Within collision theory for hard spheres 5 Å across, the gas-phase ligand exchange ZnCl2 + AlH3 → ZnHCl + AlH2Cl (remark: not checked against measurements; no saddle was found, and the real rate may be far lower) is found to have an upper bound on log10(k∞/cm³ molecule⁻¹ s⁻¹) at 100 °C of -9.4, an upper bound on log10(k∞/cm³ molecule⁻¹ s⁻¹) at 200 °C of -9.3, an upper bound on log10(k∞/cm³ molecule⁻¹ s⁻¹) at 300 °C of -9.3 and an upper bound on log10(k∞/cm³ molecule⁻¹ s⁻¹) at 400 °C of -9.2. Within collision-limit rate theory on PBE0-D3(BJ)//ωB97X-D3(BJ), the gas-phase reaction of AlCl3 with HN(CH3)2 to form Al(N(CH3)2)Cl2 by proton transfer and HCl elimination (remark: the same calculation in ωB97M-V missed its lab check on rates; no saddle was found, and the real rate may be far lower; the pair may be trapped as a complex) is found to have an upper bound on log10(k∞/cm³ molecule⁻¹ s⁻¹) at 100 °C of -17.7, an upper bound on log10(k∞/cm³ molecule⁻¹ s⁻¹) at 200 °C of -16.1, an upper bound on log10(k∞/cm³ molecule⁻¹ s⁻¹) at 300 °C of -15.1 and an upper bound on log10(k∞/cm³ molecule⁻¹ s⁻¹) at 400 °C of -14.3. the gas-phase ligand exchange Sc(N(CH3)2)3 + AlH3 → ScH(N(CH3)2)2 + AlH2(N(CH3)2) was studied in collision-limit rate theory on PW6B95-D3(BJ)//ωB97X-D3(BJ) (remark: not checked against measurements; no saddle was found, and the real rate may be far lower; the pair may be trapped as a complex), where its upper bound on log10(k∞/cm³ molecule⁻¹ s⁻¹) at 100 °C equals -9.4, its upper bound on log10(k∞/cm³ molecule⁻¹ s⁻¹) at 200 °C equals -9.4, its upper bound on log10(k∞/cm³ molecule⁻¹ s⁻¹) at 300 °C equals -9.3 and its upper bound on log10(k∞/cm³ molecule⁻¹ s⁻¹) at 400 °C equals -9.3. the gas-phase reaction of AlCl3 with (CH3)2NNH2 to form Al(CH3N(CH3)NH)Cl2 by proton transfer and HCl elimination was studied in collision-limit rate theory on CCSD(T)//ωB97X-D3(BJ) (remark: the same calculation in ωB97M-V missed its lab check on rates; no saddle was found, and the real rate may be far lower; the pair may be trapped as a complex), where its upper bound on log10(k∞/cm³ molecule⁻¹ s⁻¹) at 100 °C equals -14.0, its upper bound on log10(k∞/cm³ molecule⁻¹ s⁻¹) at 200 °C equals -13.3, its upper bound on log10(k∞/cm³ molecule⁻¹ s⁻¹) at 300 °C equals -12.7 and its upper bound on log10(k∞/cm³ molecule⁻¹ s⁻¹) at 400 °C equals -12.3. the formation of Ir(SiH2Cl)Cl2 from IrCl3 and SiH2 via gas-phase insertion was studied in collision theory for hard spheres 5 Å across (remark: not checked against measurements; no saddle was found, and the real rate may be far lower; may be far slower at low pressure), where its upper bound on log10(k∞/cm³ molecule⁻¹ s⁻¹) at 100 °C equals -9.4, its upper bound on log10(k∞/cm³ molecule⁻¹ s⁻¹) at 200 °C equals -9.3, its upper bound on log10(k∞/cm³ molecule⁻¹ s⁻¹) at 300 °C equals -9.3 and its upper bound on log10(k∞/cm³ molecule⁻¹ s⁻¹) at 400 °C equals -9.2. the gas-phase ligand exchange TaBr5 + Al(CH3)2Cl → TaBr4Cl + Al(CH3)2Br was studied in collision-limit rate theory on ωB97M-V//ωB97X-D3(BJ) (remark: not checked against measurements; no saddle was found, and the real rate may be far lower), where its upper bound on log10(k∞/cm³ molecule⁻¹ s⁻¹) at 100 °C equals -9.7, its upper bound on log10(k∞/cm³ molecule⁻¹ s⁻¹) at 200 °C equals -9.6, its upper bound on log10(k∞/cm³ molecule⁻¹ s⁻¹) at 300 °C equals -9.6 and its upper bound on log10(k∞/cm³ molecule⁻¹ s⁻¹) at 400 °C equals -9.6. Within collision-limit rate theory on ωB97M-V//ωB97X-D3(BJ), the gas-phase protolysis ZnCl2 + N2H4 → Zn(NH2NH)Cl + HCl (remark: this method missed its lab check on rates; no saddle was found, and the real rate may be far lower) is found to have an upper bound on log10(k∞/cm³ molecule⁻¹ s⁻¹) at 100 °C of -23.9, an upper bound on log10(k∞/cm³ molecule⁻¹ s⁻¹) at 200 °C of -20.6, an upper bound on log10(k∞/cm³ molecule⁻¹ s⁻¹) at 300 °C of -18.5 and an upper bound on log10(k∞/cm³ molecule⁻¹ s⁻¹) at 400 °C of -16.9. the vapor-phase conversion of BF3 and AlCl3 into BClF2 and AlCl2F by exchange of ligands was studied in collision-limit rate theory on CCSD(T)//ωB97X-D3(BJ) (remark: not checked against measurements; no saddle was found, and the real rate may be far lower), where its upper bound on log10(k∞/cm³ molecule⁻¹ s⁻¹) at 100 °C equals -14.2, its upper bound on log10(k∞/cm³ molecule⁻¹ s⁻¹) at 200 °C equals -12.9, its upper bound on log10(k∞/cm³ molecule⁻¹ s⁻¹) at 300 °C equals -12.1 and its upper bound on log10(k∞/cm³ molecule⁻¹ s⁻¹) at 400 °C equals -11.5. the ligand-exchange reaction NbCl5 + Al(N(CH3)2)3 → Nb(N(CH3)2)Cl4 + Al(N(CH3)2)2Cl in the gas phase was studied in collision theory for hard spheres 5 Å across (remark: not checked against measurements; no saddle was found, and the real rate may be far lower; one step's saddle wasn't found in DFT), where its upper bound on log10(k∞/cm³ molecule⁻¹ s⁻¹) at 100 °C equals -9.7, its upper bound on log10(k∞/cm³ molecule⁻¹ s⁻¹) at 200 °C equals -9.6, its upper bound on log10(k∞/cm³ molecule⁻¹ s⁻¹) at 300 °C equals -9.6 and its upper bound on log10(k∞/cm³ molecule⁻¹ s⁻¹) at 400 °C equals -9.5. the gas-phase protolysis RhCl(CO)2 + (CH3)3CNH2 → Rh((CH3)3CNH)(CO)2 + HCl was studied in collision-limit rate theory on PW6B95-D3(BJ)//ωB97X-D3(BJ) (remark: the same calculation in ωB97M-V missed its lab check on rates; no saddle was found, and the real rate may be far lower; the pair may be trapped as a complex), where its upper bound on log10(k∞/cm³ molecule⁻¹ s⁻¹) at 100 °C equals -20.9, its upper bound on log10(k∞/cm³ molecule⁻¹ s⁻¹) at 200 °C equals -18.8, its upper bound on log10(k∞/cm³ molecule⁻¹ s⁻¹) at 300 °C equals -17.5 and its upper bound on log10(k∞/cm³ molecule⁻¹ s⁻¹) at 400 °C equals -16.5. the gas-phase reaction Al(CH3CH(CH3)O)(CH3)2 + B(OH)(OSiH3)2 → Al(OB(OSiH3)2)(CH3)2 + CH3CH(CH3)OH (second reactant: a molecular model of boron's hydroxyl; surface modeled: silica) was studied in collision-limit rate theory on PW6B95-D3(BJ)//ωB97X-D3(BJ) (remark: not checked against measurements; no saddle was found, and the real rate may be far lower; the pair has a much lower bound form, so the molecule may stay on the site instead; the new group bends back onto the metal, which a surface may not allow), where its upper bound on log10(k∞/cm³ molecule⁻¹ s⁻¹) at 100 °C equals -9.6, its upper bound on log10(k∞/cm³ molecule⁻¹ s⁻¹) at 200 °C equals -9.5, its upper bound on log10(k∞/cm³ molecule⁻¹ s⁻¹) at 300 °C equals -9.5 and its upper bound on log10(k∞/cm³ molecule⁻¹ s⁻¹) at 400 °C equals -9.5. Within collision-limit rate theory on PBE0-D3(BJ)//ωB97X-D3(BJ), the gas-phase ligand exchange Ni(CH2CHCH2)Cp + Al(CH3)3 → Ni(CH3)Cp + Al(CH2CHCH2)(CH3)2 (remark: not checked against measurements; no saddle was found, and the real rate may be far lower; needs a change of spin, so may be far slower) is found to have a common logarithm of an upper bound on the second-order rate constant in cm³/molecule/s (100 °C, triplet reaction path, infinite-pressure limit) of -20.5, a common logarithm of an upper bound on the second-order rate constant in cm³/molecule/s (200 °C, triplet reaction path, infinite-pressure limit) of -17.6, a common logarithm of an upper bound on the second-order rate constant in cm³/molecule/s (300 °C, triplet reaction path, infinite-pressure limit) of -15.7 and a common logarithm of an upper bound on the second-order rate constant in cm³/molecule/s (400 °C, triplet reaction path, infinite-pressure limit) of -14.4.